LDA (VWN) predicts that Nb2Co [P-3m1] (on the lattice of Nb2Ru) has a net moment of 0.3 μB/atom.
optB88-vdW predicts that orthorhombic CaCuO2 [Pmmn, orthorhombic] (remark: doubtful: it relaxed to a cell whose proportions differ from the given one's by over 8%) has a net moment of 0.0 μB/atom.
r2SCAN predicts that VZn2 [C2/m] (on the lattice of VAu2) has a net moment of 1.1 μB/atom.
r2SCAN gives hexagonal Y3MnAl3SiGe [P-6, hexagonal] (collinear AFM, moments changing sign from one (0001) plane to the next) a net moment of 0.0 μB/atom.
r2SCAN predicts that orthorhombic Ir3Co4 [Immm, orthorhombic] (external pressure of 3 GPa) has a net moment of 1.4 μB/atom.
MS-B86bl predicts that tetragonal LaMnAl6 [P4/mmm, tetragonal] (collinear AFM, moments changing sign from one (110) plane to the next) has a net moment of 0.0 μB/atom.
HSEsol predicts that cubic FeIn4 [Im-3m, cubic] has a net moment of 0.6 μB/atom.
B3PW91 gives tetragonal DyGaH4F2 [I4/mmm, tetragonal] a net moment of 0.6 μB/atom.
PBEsol predicts that rhombohedral CoAgCu3 [R3m, rhombohedral] (-2% biaxial strain parallel to (0001)) has a net moment of 0.3 μB/atom.
r2SCAN gives tetragonal ZrMnPd6 [P4/mmm, tetragonal] (with the lattice vectors of TaMnPd6) a net moment of 0.6 μB/atom.
PBEsol+SOC gives orthorhombic Ti2CoAl3 [Cmmm, orthorhombic] a net moment of 0.2 μB/atom.
r2SCAN+D3(BJ) predicts that trigonal W2TiS2Se2Te2 [P3m1, trigonal] has a net moment of 0.1 μB/atom.
r2SCAN+rVV10 predicts that Mn2GeBr6 [P-31m] has a net moment of 1.1 μB/atom.
TPSS predicts that W3Cr3C2N4 [P3m1] (on the lattice of Nb3Cr3C2N4) has a net moment of 0.6 μB/atom.
LDA gives Sr2RuPbO6 [P4/mmm] a net moment of 0.2 μB/atom.
OFR2 predicts that Fe6Si [R-3m] has a net moment of 1.8 μB/atom.
r2SCAN predicts that orthorhombic Hf2FeCo2 [Immm, orthorhombic] has a net moment of 0.6 μB/atom.
HSE06 gives orthorhombic Co5GaC2 [Immm, orthorhombic] (+1% biaxial strain parallel to (001)) a net moment of 0.2 μB/atom.
PBEsol gives trigonal Cs2IrF6 (cesium hexafluoroiridate(IV)) [P-3m1, trigonal] a net moment of 0.1 μB/atom.
PBEsol predicts that Co5In2Ni [R3m] has a net moment of 1.0 μB/atom.
PBEsol predicts that tetragonal MnNiZn6 [I4/mmm, tetragonal] has a net moment of 0.0 μB/atom.
HSE06+D3 predicts that triclinic C6H16CoN10O8 [P-1, triclinic] (+2.4% biaxial strain parallel to (001)) has a net moment of 0.1 μB/atom.
SCAN+rVV10 predicts that Mn2AgAl3 [P4/mmm] (-3% uniaxial strain along [001]) has a net moment of 0.8 μB/atom.
LDA gives orthorhombic Cr5Fe [Cmmm, orthorhombic] a net moment of 0.3 μB/atom.